DFT results

[r2SCAN] CaGe3 [I4/mmm]: mean energy of a set of vacancies = 0.51 eV
[r2SCAN] perovskite YVO3 [Pnma], (100) surface plane: surface energy = 1.50 J/m²